MgCl2(10-14), reaction Mg* + 2 Cl* + 2 iPrOH(g) → Mg vacancy + Mg(OiPr)2(g) + 2 HCl(g) at a top Mg atom (originally bonded to 5 Cl), 1.56 nm² cell / ωB97M-V//r2SCAN+rVV10 (remark: r2SCAN+rVV10 missed its lab check on which materials etch) / overall reaction energy per removed atom: 5.13 eV
LaF3(0001), reaction La* + 3 F* + 2 CH3OH(g) → La vacancy + LaF(OCH3)2(g) + 2 HF(g) at a top La atom (originally bonded to 9 F), 1.33 nm² cell / RPBE//r2SCAN+rVV10 (remark: r2SCAN+rVV10 missed its lab check on which materials etch) / overall reaction energy per removed atom: 4.39 eV
5-fold site of α-AlF3(01-12), reaction Al* + 3 F* + 2 Zn(C2H5)2(g) → Al vacancy + AlF(C2H5)2(g) + 2 ZnF(C2H5)(g) at a top Al atom (originally bonded to 5 F), 1.92 nm² cell / r2SCAN+rVV10 (remark: this method missed its lab check on which materials etch) / overall reaction energy per removed atom: 7.07 eV
a-HfO2 surface, F surface density 6.7 nm⁻², reaction Hf* + 4 F* + 3 HCOOH(g) → Hf vacancy + HfF(HCOO)3(g) + 3 HF(g) at a top Hf atom (originally bonded to 5 F and 1 O), 1.19 nm² cell / HSE06-D3(BJ)//r2SCAN+rVV10 (remark: r2SCAN+rVV10 missed its lab check on which materials etch; one patch of a glass that a learned potential made; the surface is metastable, as it has a lower form) / overall reaction energy per removed atom: 4.46 eV
a-Al2O3 surface, F surface density 7.2 nm⁻², reaction Al* + 3 F* + 3 HI(g) → Al vacancy + AlI3(g) + 3 HF(g) at a top Al atom (originally bonded to 2 O and 2 F), 1.11 nm² cell / r2SCAN+rVV10 (remark: this method missed its lab check on which materials etch; one patch of a glass that a learned potential made; the surface is metastable, as it has a lower form) / overall reaction energy per removed atom: 4.28 eV
HfF4(s) (C2/c), etch reaction HfF4(s) + 3 H2(g) → HfH3F(g) + 3 HF(g) / r2SCAN+rVV10 / overall reaction energy per removed atom: 9.72 eV
(110) ZnF2 surface, reaction Zn* + 2 F* + pyridine(g) → Zn vacancy + ZnF2(py)(g) (py = pyridine) at a top Zn atom (originally bonded to 5 F), 1.65 nm² cell / r2SCAN+rVV10 (remark: not checked against measurements) / overall reaction energy per removed atom: 2.83 eV
LaCl3(s) (P63/m), etch reaction LaCl3(s) + NH3(g) → LaCl3(NH3)(g) / rev-vdW-DF2//r2SCAN+rVV10 (remark: only r2SCAN+rVV10 has a lab check's verdict) / overall reaction energy per removed atom: 1.99 eV